Relaxed structures from a DFT study of an O vacancy near the interface of monoclinic ZrO2(001) on amorphous SiO2

They can include metastable forms and reference structures, such as a clean host or a free molecule. Learned potentials proposed many of the starting structures, and made any amorphous part.

A periodic cell (O177Si39Zr50, charge +2), relaxed in HSE06:
266
Lattice="11.5549 0 0 0.1303 11.6515 0 0 0 26.6745" pbc="T T T"
O 3.512 11.317 -0.002
Zr 5.937 11.136 0.184
O 10.991 1.532 0.322
O 0.805 4.125 0.347
O 6.869 4.215 0.324
O 9.221 7.982 0.268
O 2.651 8.287 0.261
O 0.663 9.553 0.311
O 9.926 5.447 0.359
O 7.504 0.335 0.577
O 5.597 7.063 0.632
Zr 5.35 3.423 1.284
Zr 3.801 6.809 1.32
Zr 10.458 9.275 1.344
Zr 9.197 0.816 1.401
Zr 7.032 8.118 1.424
Zr 8.333 4.587 1.504
Zr 2.481 10.133 1.575
Zr 1.133 2.247 1.712
Zr 0.117 5.592 1.71
O 5.892 9.793 1.806
O 1.393 0.269 1.927
O 8.684 2.69 1.906
O 4.093 4.831 1.985
O 11.002 7.443 2.147
O 7.916 6.396 2.434
O 10.257 10.921 2.503
O 3.332 8.486 2.623
O 5.453 1.913 2.662
O 1.941 6.241 2.683
O 0.767 3.985 2.815
O 8.795 8.827 2.776
O 3.904 11.025 2.84
O 2.864 2.579 2.907
O 6.707 4.134 2.878
O 11.134 1.726 2.953
O 10.166 5.106 3.048
O 1.085 9.675 3.087
O 8.131 0.556 3.266
O 5.822 7.574 3.261
Zr 4.946 9.434 3.746
Zr 7.199 2.298 3.844
Zr 2.679 4.544 3.769
Zr 9.547 7.087 3.777
Zr 0.421 11.597 3.81
Zr 3.979 1.077 4.022
Zr 6.366 5.821 4.151
Zr 1.787 7.968 4.175
Zr 8.722 10.455 4.177
Zr 10.928 3.364 4.322
O 6.749 10.037 4.511
O 1.988 0.617 4.597
O 8.96 3.008 4.636
O 4.394 5.286 4.558
O 11.348 7.502 4.658
O 5.884 1.289 5.116
O 8.25 6.021 5.101
O 10.617 10.671 5.109
O 1.317 3.666 5.225
O 3.664 8.321 5.156
O 2.118 6.118 5.384
O 9.082 8.454 5.423
O 4.463 10.812 5.369
O 11.299 1.505 5.482
O 6.684 3.776 5.455
O 3.609 2.267 5.734
O 1.369 9.154 5.819
O 10.557 4.538 5.966
O 5.987 6.743 5.988
O 8.336 11.47 5.955
Zr 1.637 1.751 6.403
Zr 8.531 4.086 6.441
Zr 3.972 6.398 6.418
Zr 10.96 8.68 6.42
Zr 6.323 11.062 6.371
Zr 9.983 0.432 6.813
Zr 5.346 2.78 6.764
Zr 7.753 7.427 6.837
Zr 3.146 9.743 6.768
Zr 0.784 5.116 6.866
O 9.098 2.297 7.242
O 4.468 4.607 7.229
O 6.812 9.22 7.159
O 2.27 11.583 7.165
O 11.477 6.949 7.316
O 6.223 1.074 7.712
O 10.956 10.365 7.689
O 1.648 3.394 7.791
O 8.609 5.724 7.786
O 4.018 8.038 7.771
O 0.141 1.265 8.045
O 2.482 5.949 8.05
O 4.839 10.592 7.971
O 7.081 3.639 8.055
O 9.444 8.246 8.07
O 4.205 2.412 8.502
O 1.971 9.351 8.466
O 8.865 0.083 8.559
O 11.218 4.742 8.641
O 6.679 7.083 8.681
Zr 7.978 1.898 8.993
Zr 3.349 4.251 9.036
Zr 5.717 8.888 9.001
Zr 1.13 11.198 8.976
Zr 10.315 6.579 9.145
Zr 4.714 0.611 9.349
Zr 9.445 9.91 9.42
Zr 0.151 2.926 9.459
Zr 7.149 5.265 9.491
Zr 2.497 7.635 9.49
O 2.735 0.206 9.784
O 7.451 9.594 9.79
O 5.141 4.904 9.925
O 9.716 2.422 9.965
O 0.534 7.154 9.976
O 11.326 10.24 10.246
O 6.608 0.874 10.304
O 2.026 3.223 10.379
O 9.017 5.413 10.407
O 4.433 7.816 10.403
O 0.49 1.01 10.641
O 7.405 3.324 10.593
O 5.19 10.319 10.561
O 2.862 5.659 10.651
O 9.776 7.997 10.756
O 4.337 1.673 11.101
O 2.118 8.963 11.094
O 9.027 11.065 11.175
O 11.325 3.923 11.292
O 6.746 6.212 11.546
Zr 2.332 1.238 11.646
Zr 9.276 3.664 11.662
Zr 4.739 5.982 11.67
Zr 7.112 10.573 11.672
Zr 0.095 8.356 11.755
Zr 10.688 0.012 11.904
Zr 6.161 2.245 11.856
Zr 3.858 9.58 11.937
Zr 1.573 4.649 12.073
O 7.585 8.873 12.447
O 3.044 11.254 12.422
O 5.036 3.907 12.533
Zr 8.427 7.129 12.512
O 1.461 6.976 12.585
O 11.054 9.939 12.732
O 7.245 0.718 12.929
O 9.683 1.681 12.888
O 2.579 2.956 12.959
O 4 7.81 13.02
O 7.666 3.115 13.108
O 9.41 5.027 13.119
O 5.488 10.659 13.118
O 0.673 0.629 13.241
O 10.527 7.167 13.225
O 3.292 5.483 13.28
Si 4.05 3.182 13.63
O 0.456 4.869 13.643
Si 2.715 6.972 13.604
O 4.775 1.646 13.679
Si 8.283 1.739 13.72
Si 10.662 5.671 13.946
Si 5.033 0.081 14.29
O 1.57 9.87 14.295
O 8.026 7.003 14.456
Si 0.805 11.332 14.545
O 4.111 3.745 15.099
O 2.286 7.452 15.083
O 3.921 11.141 15.089
O 10.849 11.053 15.112
O 8.205 1.688 15.337
O 6.132 0.265 15.439
O 10.505 5.479 15.53
Si 1.606 8.843 15.569
O 9.039 9.104 15.604
O 1.496 0.324 15.799
Si 8.239 7.706 15.891
O 11.623 8.702 16.015
Si 10.414 9.798 16.058
Si 6.908 1.369 16.312
Si 2.921 11.15 16.342
O 6.029 2.718 16.574
Si 4.656 3.595 16.607
O 6.834 7.955 16.626
O 2.493 9.614 16.689
O 9.046 6.861 17.032
Si 10.312 5.87 17.075
O 4.827 5.092 17.172
O 3.467 2.857 17.397
O 10.241 10.34 17.547
O 3.444 0.221 17.614
O 11.614 6.636 17.642
O 7.242 0.691 17.734
O 4.587 7.703 17.767
Si 6.075 8.338 17.989
O 10.119 4.599 18.088
O 2.529 6.05 18.146
Si 4.123 6.19 18.146
O 6.276 9.93 18.13
Si 3.073 1.625 18.34
O 1.495 1.605 18.634
Si 1.114 6.396 18.83
Si 7.066 11.161 18.824
Si 10.097 10.635 19.108
O 10.794 0.322 19.433
O 6.562 7.692 19.417
O 8.513 10.754 19.45
Si 10.748 4.303 19.572
O 4.657 5.883 19.643
O 3.982 1.763 19.655
O 0.544 5.185 19.737
O 1.254 7.714 19.739
Si 0.367 1.411 19.775
O 11.121 2.785 19.89
O 10.788 9.439 19.96
O 6.068 11.637 19.999
O 7.134 5.308 20.326
Si 6.002 6.459 20.307
O 1.79 10.162 20.428
Si 0.675 8.976 20.526
Si 4.801 0.868 20.713
O 9.67 4.681 20.704
O 1.168 0.982 21.134
Si 8.272 4.931 21.403
Si 2.19 11.322 21.497
O 3.786 11.638 21.486
O 5.637 1.865 21.66
O 5.608 6.822 21.862
O 0.481 8.616 22.107
O 7.715 3.6 22.2
O 8.475 6.252 22.349
O 5.215 4.287 22.528
Si 6.237 3.027 22.568
O 1.715 10.748 22.954
Si 5.388 5.793 23.09
Si 0.799 9.49 23.417
Si 7.94 6.788 23.768
O 7.323 8.288 23.907
O 4.076 6.07 23.989
O 6.168 2.428 24.092
O 6.665 5.842 24.109
O 10.971 9.831 24.205
O 8.44 10.508 24.338
O 1.602 8.615 24.534
O 10.166 0.659 24.605
O 3.691 1.397 24.601
O 2.161 4.333 24.601
O 9.239 6.606 24.745
O 0.196 2.724 24.809
Si 7.16 9.636 24.791
O 5.901 10.661 24.89
Si 9.883 10.778 24.933
Si 4.952 2.321 25.118
Si 3.494 5.102 25.122
O 1.176 0.336 25.311
Si 11.38 1.278 25.429
Si 1.327 3.48 25.646
O 4.484 3.849 25.589
Si 2.682 0.776 25.718
Si 9.985 6.812 26.137
Si 1.276 8.336 26.071
O 0.092 7.13 26.169
O 3.039 5.883 26.417
O 7.141 9.32 26.403
O 2.234 2.25 26.474
O 5.308 1.711 26.582
O 9.883 10.671 26.567

A periodic cell (O177Si39Zr50, charge +1, net moment 1 μB), relaxed in HSE06:
266
Lattice="11.5549 0 0 0.1303 11.6515 0 0 0 26.6745" pbc="T T T"
O 2.887 8.695 0.149
O 8.115 8.864 0.124
O 3.448 11.425 0.084
O 10.583 1.926 0.197
O 0.626 4.157 0.166
O 1.159 6.788 0.211
O 6.215 4.189 0.36
O 9.739 5.298 0.514
O 0.59 9.37 0.529
O 7.51 0.293 0.642
O 2.803 2.3 0.576
Zr 5.767 11.493 0.66
O 5.525 7.089 0.802
Zr 3.615 6.844 1.033
Zr 10.114 9.12 1.035
Zr 0.808 2.23 1.326
Zr 7.796 4.492 1.319
Zr 4.759 3.205 1.444
Zr 9.191 0.797 1.458
Zr 2.445 10.182 1.595
Zr 0.181 5.662 1.69
Zr 6.893 8.074 1.723
O 1.206 0.313 1.819
O 3.679 4.944 1.816
O 8.377 2.697 1.871
O 5.936 9.832 1.909
O 10.699 7.407 2.006
O 5.497 1.463 2.386
O 10.2 10.763 2.427
O 7.812 6.216 2.489
O 0.919 3.804 2.625
O 3.329 8.441 2.617
O 10.92 1.737 2.811
O 8.705 8.732 2.766
O 3.897 11.044 2.818
O 6.364 4.035 2.885
O 1.737 6.327 2.856
O 8.202 0.555 3.319
O 3.567 2.878 3.276
O 10.421 5.173 3.269
O 1.263 9.818 3.296
O 5.941 7.652 3.52
Zr 0.236 0.002 3.732
Zr 7.217 2.311 3.763
Zr 2.666 4.653 3.775
Zr 9.574 7.034 3.773
Zr 4.891 9.441 3.8
Zr 4.012 1.063 4.069
Zr 10.955 3.386 4.229
Zr 6.377 5.746 4.226
Zr 1.805 8.018 4.19
Zr 8.741 10.39 4.152
O 1.962 0.79 4.453
O 4.378 5.425 4.531
O 6.727 10.102 4.509
O 8.942 3.054 4.561
O 11.332 7.622 4.59
O 5.902 1.337 5.069
O 10.626 10.662 5.082
O 1.319 3.68 5.167
O 8.281 5.993 5.155
O 3.678 8.339 5.206
O 11.271 1.484 5.401
O 6.684 3.807 5.442
O 9.056 8.451 5.422
O 4.443 10.816 5.39
O 2.113 6.129 5.458
O 3.626 2.073 5.94
O 10.582 4.433 6.003
O 1.379 9.061 5.951
O 8.352 11.409 5.965
O 6.011 6.659 6.091
Zr 1.619 1.749 6.36
Zr 8.554 4.085 6.419
Zr 3.971 6.407 6.446
Zr 10.953 8.682 6.406
Zr 6.346 11.046 6.36
Zr 9.985 0.424 6.766
Zr 5.36 2.774 6.767
Zr 0.788 5.105 6.847
Zr 7.767 7.41 6.847
Zr 3.143 9.739 6.802
O 2.178 11.541 7.089
O 9.064 2.262 7.193
O 4.42 4.576 7.195
O 6.793 9.2 7.153
O 11.426 6.913 7.281
O 6.245 1.064 7.698
O 10.959 10.366 7.681
O 1.658 3.386 7.768
O 8.633 5.708 7.816
O 4.03 8.029 7.814
O 0.122 1.286 8.01
O 7.096 3.644 8.049
O 4.843 10.595 7.981
O 2.486 5.954 8.088
O 9.449 8.249 8.085
O 2.02 9.377 8.543
O 8.888 0.086 8.561
O 4.306 2.453 8.58
O 11.24 4.747 8.668
O 6.718 7.093 8.73
Zr 1.11 11.207 8.945
Zr 7.986 1.893 8.97
Zr 3.356 4.244 9.04
Zr 5.725 8.882 9.008
Zr 10.322 6.571 9.139
Zr 4.737 0.609 9.336
Zr 0.161 2.924 9.436
Zr 9.456 9.919 9.405
Zr 7.16 5.255 9.494
Zr 2.517 7.624 9.506
O 2.733 0.253 9.715
O 7.463 9.609 9.78
O 9.721 2.444 9.94
O 5.148 4.927 9.92
O 0.542 7.161 9.971
O 11.336 10.231 10.241
O 6.632 0.862 10.3
O 2.029 3.213 10.36
O 4.45 7.811 10.435
O 9.023 5.428 10.454
O 0.483 0.996 10.617
O 7.411 3.318 10.588
O 5.199 10.309 10.57
O 2.872 5.642 10.684
O 9.788 7.976 10.782
O 4.352 1.638 11.111
O 2.13 8.919 11.147
O 9.04 11.045 11.187
O 11.337 3.907 11.304
Zr 2.34 1.215 11.598
O 6.754 6.181 11.575
Zr 9.29 3.655 11.659
Zr 4.751 5.967 11.69
Zr 7.126 10.546 11.671
Zr 6.176 2.224 11.842
Zr 0.118 8.323 11.769
Zr 3.881 9.544 11.947
Zr 10.834 11.634 11.897
Zr 1.572 4.631 12.086
O 7.594 8.834 12.424
O 3.05 11.23 12.378
O 5.037 3.878 12.548
Zr 8.474 7.097 12.457
O 1.478 6.939 12.617
O 11.082 9.916 12.739
O 7.25 0.693 12.935
O 9.692 1.655 12.887
O 2.571 2.916 12.913
O 4.022 7.774 13.044
O 7.673 3.095 13.096
O 5.501 10.616 13.139
O 0.687 0.619 13.226
O 9.433 4.978 13.153
O 10.565 7.118 13.231
O 3.307 5.45 13.319
Si 4.033 3.12 13.6
Si 2.735 6.943 13.63
O 4.796 1.609 13.652
Si 8.29 1.723 13.711
O 0.473 4.832 13.681
Si 10.676 5.633 13.983
Si 5.053 0.063 14.285
O 1.598 9.88 14.309
O 8.141 6.999 14.43
Si 0.824 11.338 14.537
O 3.958 3.574 15.102
O 2.319 7.463 15.106
O 10.875 11.058 15.123
O 3.931 11.158 15.095
O 8.203 1.701 15.333
O 6.14 0.265 15.447
O 10.527 5.443 15.582
Si 1.643 8.859 15.584
O 9.085 9.126 15.659
O 1.504 0.354 15.789
Si 8.305 7.703 15.859
O 0.109 8.712 16.045
Si 10.465 9.818 16.096
Si 6.898 1.397 16.3
Si 2.927 11.19 16.342
O 6.002 2.745 16.533
O 6.851 7.943 16.496
Si 4.609 3.596 16.565
O 2.515 9.652 16.705
O 4.753 5.164 16.913
O 9.074 6.868 17.043
Si 10.335 5.868 17.124
O 3.498 2.943 17.528
O 3.435 0.291 17.606
O 10.343 10.383 17.587
O 7.228 0.755 17.745
O 0.101 6.628 17.663
O 4.621 7.749 17.688
Si 6.123 8.371 17.854
Si 4.177 6.216 18.009
O 6.35 9.959 17.988
O 10.131 4.654 18.221
O 2.589 6.117 18.191
Si 3.086 1.662 18.4
O 1.516 1.649 18.745
Si 7.085 11.166 18.778
Si 1.16 6.437 18.858
Si 10.138 10.682 19.144
O 6.676 7.723 19.249
O 4.898 5.766 19.381
O 8.536 10.787 19.415
O 10.805 0.384 19.509
O 4.008 1.725 19.708
Si 10.8 4.368 19.698
O 0.621 5.224 19.785
O 1.258 7.768 19.751
Si 0.394 1.448 19.895
O 11.162 2.841 20.032
O 10.815 9.5 20.029
O 6.033 11.519 19.953
Si 6.14 6.473 20.113
O 7.345 5.423 20.295
O 1.822 10.184 20.526
Si 0.698 9.006 20.592
Si 4.844 0.802 20.723
O 9.796 4.808 20.896
O 1.188 0.974 21.252
Si 8.329 5.001 21.497
O 5.792 1.77 21.593
O 5.552 6.883 21.58
Si 2.23 11.316 21.625
O 3.829 11.636 21.568
O 5.222 4.275 22.087
O 7.736 3.628 22.181
O 0.524 8.606 22.162
Si 6.228 3.055 22.433
O 8.351 6.241 22.576
Si 5.105 5.78 22.672
O 1.801 10.698 23.086
O 3.616 5.94 23.237
Si 0.803 9.463 23.502
O 6.13 5.912 23.927
Si 7.559 6.64 23.936
O 6.027 2.564 23.976
O 10.972 10.032 24.088
O 7.352 8.186 24.332
O 10.197 0.814 24.478
O 1.618 4.955 24.453
O 11.228 3.192 24.609
O 8.44 10.486 24.583
O 3.515 1.47 24.674
Si 3.215 5.284 24.659
O 1.369 8.5 24.678
Si 9.943 10.935 24.91
Si 4.776 2.488 24.972
O 4.039 3.928 25.003
O 8.457 5.93 25.111
Si 11.151 1.744 25.346
Si 0.373 4.477 25.291
Si 7.457 9.451 25.362
O 1.113 1.214 25.752
O 3.481 6.273 25.846
O 6.112 10.216 25.8
Si 9.807 6.248 25.892
O 10.322 7.721 25.979
Si 2.761 1.126 26.07
Si 1.397 8.278 26.275
O 5.224 1.878 26.428
O 10.073 10.897 26.53

A periodic cell (O177Si39Zr50), relaxed in HSE06:
266
Lattice="11.5549 0 0 0.1303 11.6515 0 0 0 26.6745" pbc="T T T"
O 2.907 8.728 0.132
O 8.091 8.876 0.113
O 3.451 11.44 0.084
O 10.579 1.913 0.186
O 0.585 4.161 0.163
O 1.229 6.815 0.275
O 6.24 4.201 0.359
O 0.601 9.389 0.521
O 7.514 0.3 0.636
O 2.806 2.312 0.572
O 9.717 5.327 0.578
Zr 5.775 11.497 0.641
O 5.494 7.1 0.817
Zr 3.568 6.841 1.028
Zr 10.112 9.051 0.973
Zr 0.804 2.273 1.291
Zr 7.842 4.513 1.302
Zr 9.207 0.788 1.446
Zr 4.786 3.226 1.437
Zr 2.442 10.203 1.58
Zr 0.156 5.644 1.672
Zr 6.884 8.068 1.7
O 1.204 0.33 1.81
O 3.682 4.943 1.821
O 8.379 2.7 1.874
O 5.931 9.835 1.897
O 10.741 7.424 2.056
O 5.506 1.474 2.386
O 10.203 10.774 2.432
O 7.802 6.222 2.508
O 0.92 3.817 2.63
O 3.317 8.455 2.612
O 8.706 8.73 2.748
O 10.92 1.757 2.799
O 3.898 11.055 2.816
O 6.366 4.043 2.884
O 1.743 6.325 2.868
O 8.199 0.558 3.314
O 3.574 2.884 3.28
O 10.421 5.175 3.289
O 1.265 9.83 3.297
O 5.941 7.662 3.522
Zr 0.229 0.008 3.701
Zr 7.218 2.316 3.74
Zr 2.667 4.659 3.766
Zr 9.578 7.043 3.762
Zr 4.891 9.443 3.781
Zr 4.012 1.072 4.054
Zr 8.753 10.392 4.121
Zr 10.956 3.388 4.217
Zr 6.381 5.752 4.209
Zr 1.799 8.022 4.17
O 1.961 0.797 4.452
O 4.38 5.435 4.531
O 6.729 10.111 4.498
O 8.942 3.058 4.563
O 11.335 7.621 4.612
O 5.901 1.339 5.067
O 10.628 10.659 5.079
O 1.317 3.678 5.169
O 8.28 5.993 5.163
O 3.674 8.337 5.198
O 11.266 1.483 5.395
O 6.681 3.81 5.442
O 9.054 8.452 5.418
O 4.443 10.812 5.387
O 2.112 6.126 5.466
O 3.627 2.075 5.943
O 10.584 4.43 6.011
O 1.381 9.063 5.954
O 8.356 11.412 5.955
O 6.012 6.666 6.091
Zr 1.619 1.75 6.342
Zr 6.352 11.051 6.337
Zr 8.554 4.089 6.405
Zr 3.974 6.411 6.432
Zr 10.956 8.686 6.395
Zr 9.984 0.423 6.747
Zr 5.362 2.776 6.752
Zr 0.788 5.107 6.836
Zr 7.768 7.411 6.833
Zr 3.144 9.74 6.784
O 2.178 11.543 7.089
O 9.063 2.262 7.191
O 4.42 4.578 7.193
O 6.796 9.204 7.151
O 11.426 6.915 7.287
O 6.249 1.07 7.693
O 10.961 10.374 7.679
O 1.66 3.392 7.769
O 8.635 5.715 7.819
O 4.032 8.037 7.809
O 0.125 1.292 8.006
O 7.099 3.651 8.046
O 4.847 10.602 7.977
O 2.489 5.961 8.089
O 9.451 8.255 8.085
O 2.022 9.381 8.543
O 8.885 0.086 8.556
O 4.31 2.456 8.581
O 11.241 4.749 8.674
O 6.716 7.095 8.73
Zr 1.111 11.21 8.932
Zr 7.987 1.895 8.956
Zr 3.356 4.246 9.027
Zr 5.727 8.886 8.992
Zr 10.323 6.573 9.129
Zr 4.742 0.611 9.322
Zr 0.164 2.925 9.425
Zr 9.457 9.926 9.392
Zr 7.164 5.258 9.48
Zr 2.516 7.628 9.491
O 2.736 0.253 9.714
O 7.465 9.607 9.781
O 9.722 2.444 9.94
O 5.151 4.932 9.917
O 0.543 7.168 9.968
O 11.334 10.23 10.238
O 6.632 0.86 10.295
O 2.03 3.21 10.36
O 4.445 7.811 10.431
O 9.021 5.427 10.454
O 0.485 0.995 10.614
O 7.41 3.318 10.582
O 5.201 10.307 10.565
O 2.87 5.638 10.68
O 9.787 7.97 10.789
O 4.355 1.635 11.111
O 2.127 8.925 11.145
O 9.04 11.049 11.184
O 11.338 3.908 11.305
Zr 2.344 1.215 11.588
Zr 9.29 3.659 11.648
O 6.754 6.189 11.581
Zr 4.752 5.972 11.677
Zr 7.127 10.544 11.661
Zr 6.177 2.224 11.832
Zr 0.117 8.325 11.761
Zr 3.876 9.546 11.935
Zr 10.834 11.634 11.888
Zr 1.574 4.629 12.075
O 7.602 8.839 12.43
O 3.05 11.233 12.382
O 5.04 3.876 12.543
Zr 8.476 7.1 12.455
O 1.476 6.941 12.609
O 11.083 9.919 12.738
O 7.247 0.693 12.932
O 9.692 1.65 12.888
O 2.574 2.915 12.913
O 4.017 7.787 13.044
O 7.674 3.095 13.092
O 5.5 10.614 13.134
O 0.681 0.618 13.228
O 9.438 4.977 13.152
O 10.566 7.121 13.239
O 3.311 5.456 13.31
Si 4.036 3.12 13.595
Si 2.734 6.946 13.62
O 4.796 1.609 13.655
Si 8.289 1.722 13.704
O 0.481 4.835 13.68
Si 10.681 5.631 13.98
Si 5.05 0.061 14.278
O 1.592 9.873 14.308
O 8.137 7 14.436
Si 0.815 11.331 14.532
O 3.97 3.586 15.096
O 2.312 7.455 15.1
O 10.869 11.05 15.127
O 3.927 11.158 15.092
O 8.197 1.697 15.329
O 6.137 0.255 15.444
O 10.53 5.433 15.581
Si 1.639 8.85 15.58
O 9.08 9.122 15.676
O 1.496 0.342 15.789
Si 8.305 7.694 15.868
O 0.106 8.706 16.049
Si 10.463 9.812 16.103
Si 6.895 1.386 16.295
Si 2.923 11.181 16.338
O 5.997 2.731 16.537
O 6.857 7.925 16.523
Si 4.606 3.587 16.566
O 2.517 9.641 16.699
O 4.756 5.147 16.939
O 9.082 6.859 17.046
Si 10.342 5.856 17.123
O 3.485 2.924 17.511
O 3.426 0.276 17.607
O 10.348 10.379 17.593
O 7.23 0.742 17.739
O 0.11 6.615 17.66
O 4.621 7.736 17.7
Si 6.122 8.358 17.877
Si 4.18 6.204 18.031
O 6.347 9.949 17.998
O 10.136 4.644 18.221
O 2.591 6.103 18.205
Si 3.078 1.65 18.397
O 1.51 1.639 18.746
Si 7.082 11.161 18.78
Si 1.16 6.43 18.864
Si 10.137 10.677 19.151
O 6.659 7.725 19.282
O 4.894 5.764 19.407
O 8.534 10.781 19.416
O 10.799 0.381 19.516
O 4.007 1.722 19.699
Si 10.794 4.365 19.706
O 1.254 7.767 19.748
O 0.614 5.222 19.793
Si 0.391 1.443 19.902
O 11.162 2.837 20.034
O 10.813 9.495 20.034
O 6.032 11.524 19.952
Si 6.128 6.473 20.156
O 7.341 5.431 20.322
O 1.819 10.181 20.526
Si 0.697 9.001 20.599
Si 4.841 0.806 20.725
O 9.787 4.804 20.894
O 1.187 0.966 21.255
Si 8.327 4.999 21.523
O 5.783 1.778 21.589
O 5.537 6.88 21.617
Si 2.228 11.308 21.631
O 3.827 11.634 21.562
O 5.231 4.282 22.106
O 7.739 3.611 22.181
O 0.527 8.599 22.165
Si 6.227 3.056 22.445
O 8.356 6.224 22.606
Si 5.104 5.778 22.725
O 1.803 10.684 23.086
O 3.606 5.921 23.262
Si 0.802 9.451 23.513
O 6.025 2.554 23.979
O 6.148 5.899 23.96
Si 7.59 6.617 23.994
O 10.971 10.022 24.089
O 7.351 8.181 24.325
O 10.213 0.809 24.473
O 1.573 4.96 24.503
O 11.209 3.21 24.609
O 8.447 10.487 24.57
O 3.524 1.459 24.673
Si 3.155 5.261 24.677
O 1.369 8.486 24.681
Si 9.948 10.939 24.912
Si 4.771 2.49 24.976
O 4.027 3.92 25.003
O 8.495 5.946 25.157
Si 11.155 1.777 25.326
Si 0.21 4.607 25.284
Si 7.455 9.452 25.345
O 1.114 1.224 25.745
Si 9.978 6.121 25.816
O 6.112 10.234 25.772
O 3.492 6.256 25.85
Si 2.754 1.139 26.069
O 10.339 7.672 26.063
Si 1.413 8.29 26.285
O 5.233 1.886 26.43
O 10.069 10.883 26.53
